First-principles data

r2SCAN gives Ti7Mn2 (C2/m, #12) an average volume per atom of 15.4 Å³ per atom.
SevenNet-0 (machine-learned potential) predicts that MgTlO6Br (P312, #149) has a bulk modulus B0 of 107 GPa.
HSE06 predicts that Pb4Cd2TeSSe4 (C2) (-0.8% biaxial strain in the (100) plane) has a unit-cell parameter a of 7.517 Å, a b-axis length of 12.69 Å, a lattice parameter c of 7.394 Å, a mass density of 7.685 g/cm^3, a nearest-neighbor distance averaged over all atoms of 2.878 Å and a shortest Se–neighbor distance in the first coordination shell of 2.753 Å.
PBEsol+D3 gives Li2HgSiS2Se2 (Fmm2, #42) an effective mass of electrons of 0.20 mₑ.
PBEsol predicts that Sn2Cd3Se3Te2 (R3m, #160) has an enthalpy of formation of -0.28 eV per atom.
HSE06 gives ordered TiGa0.5Al1.5 (R-3m, #166) (fixed Hf2GaAl3 cell) a bulk modulus B0 of 83 GPa.
PBEsol gives In4GaAs5 (I-4) a modulus of rigidity (Hill average) of 28.74 GPa, a VRH Young's modulus of 73.99 GPa, an elastic constant C11 of 90.02 GPa, an elastic constant C12 of 38.35 GPa, an elastic constant C13 of 45.26 GPa and an elastic constant C33 of 83.62 GPa.
HSE06 gives In3PAs2 (Immm) an enthalpy of formation of -0.06 eV per atom.
r2SCAN+D3(BJ) gives C5H4Br2OS2 (C2/c, #15) (at a pressure of 2 GPa) a directional harmonic mean hole mass ⟨1/mh*⟩⁻¹ of 0.863 mₑ.
mBEEF predicts that V4FeTe4 (I4/m, #87) (remark: doubtful: it includes the strain energy of another functional's geometry) has an enthalpy of formation of -0.34 eV per atom.
PBEsol gives Y2Zr2Rh3 (R-3m) an enthalpy of formation of -0.71 eV per atom.
r2SCAN predicts that MnFe8Pd3 (Pmmm, #47) has an enthalpy of formation of -0.03 eV per atom.
MS2 predicts that Ni2Au3CuSn6 (P-31m, #162) (remark: doubtful: it includes the strain energy of another functional's geometry) has an enthalpy of formation of -0.27 eV per atom.
PET-MAD-S 1.6 (machine-learned potential) gives Nb2TiTa2C5 (R3m, #160) (at a pressure of 2 GPa) an average volume per atom of 10.9 Å³ per atom.
PBEsol predicts that Fe3Sn4 (C2/m, #12) has an average volume per atom of 17.9 Å³ per atom.
SevenNet-l3i5 (machine-learned potential) predicts that Co2RhNi2Al5 (P4mm, #99) has an elastic constant C44 of 80.73 GPa, a Poisson's ratio (Voigt–Reuss–Hill average) of 0.353, a longitudinal wave speed cL in a polycrystal of 6.266 km s⁻¹, a transverse elastic wave velocity in the polycrystal of 2.986 km s⁻¹ and a Debye temperature from elastic wave velocities of 433.1 K.
HSEsol predicts that Y4AlS3 (I4/mmm, #139) has an elastic constant C33 of 210.7 GPa, an elastic constant C44 of 37.40 GPa, a Poisson's ratio (Voigt–Reuss–Hill average) of 0.233, a longitudinal wave speed cL in a polycrystal of 5.904 km s⁻¹, a transverse elastic wave velocity in the polycrystal of 3.482 km s⁻¹ and a Debye temperature from elastic wave velocities of 410.5 K.
rev-vdW-DF2 predicts that Li2CaAsP (Fmm2, #42) (ordered, space group Fmm2) has a theoretical bandgap of 0.00 eV.
HSE06 gives InAl2N2Sb (Cm, #8) a N(E) within ~0.2 eV of EF of 0.164 states/eV per atom.
rev-vdW-DF2 gives WSn2Se6 (P-6m2, #187) (fixed WMo2Se6 cell) a N(E) within ~0.2 eV of EF of 0.341 states/eV per atom.
rev-vdW-DF2 gives Sn2PtS6 (P-3m1, #164) an effective mass of electrons of 0.42 mₑ.
r2SCAN+D3(BJ) gives VZrPt2S8 (P3m1, #156) a unit-cell parameter a of 3.528 Å, a lattice parameter c of 21.47 Å, a mass density of 5.660 g/cm^3, a nearest-neighbor distance averaged over all atoms of 2.428 Å, a shortest V–neighbor distance in the first coordination shell of 2.414 Å and a maximum distance from V to its first-shell neighbors of 2.423 Å.
r2SCAN predicts that La6YSe8 (Fm-3m, #225) has a N(E) within ~0.4 eV of EF of 0.499 states/eV per atom, a modulus of rigidity (Hill average) of 34.35 GPa, a VRH Young's modulus of 87.09 GPa, an elastic constant C11 of 150.4 GPa, an elastic constant C12 of 18.56 GPa and an elastic constant C44 of 21.50 GPa.
PBEsol predicts that InMnGaCl6 (P312) (spins ferromagnetic) has a largest atomic spin magnetic moment of 4.278 μ_B.
rVV10 predicts that ordered Hf0.5Ti0.5Se2 (C2/c, #15) has an enthalpy of formation of -1.17 eV per atom.
HSE06 predicts that KNaBa2Br6 (R3) has a mass density of 3.365 g/cm^3, a nearest-neighbor distance averaged over all atoms of 3.107 Å, a unit-cell parameter a of 8.075 Å, a lattice parameter c of 21.40 Å and an average distance from the Na site to its 6 nearest neighbors of 3.065 Å.
PBEsol+DMFT predicts that CrFe5Ni (R3m, #160) has a long-time d-shell moment in the paramagnet (maximum over sites) of 1.182 μ_B, a largest instantaneous d-electron local moment of 2.115 μ_B and a quasiparticle mass renormalization of 2.116.
r2SCAN-L gives TaW4MoAs6 (P3m1, #156) a N(E) within ~0.4 eV of EF of 0.997 states/eV per atom.
r2SCAN gives Nb4GaC3 (P6_3/mmc, #194) ((0001)-plane biaxial strain: +0.8%) a unit-cell parameter a of 3.178 Å, a lattice parameter c of 23.77 Å, a mass density of 7.623 g/cm^3, a nearest-neighbor distance averaged over all atoms of 2.284 Å, a shortest Nb–neighbor distance in the first coordination shell of 2.173 Å and a maximum distance from Nb to its first-shell neighbors of 2.268 Å.
HSE06 predicts that La5Nb2O12 (C2/m, #12) has a theoretical bandgap of 0.00 eV.
rev-vdW-DF2 predicts that O1-nickel dioxide (P-3m1, #164) (+1.12% [11-20]/[1-100] shear strain) has a strain energy per atom of 0.497 meV per atom and a τ of 1.440 GPa.
r2SCAN predicts that LaPtSbO6 (P312, #149) has an average volume per atom of 14.0 Å³ per atom.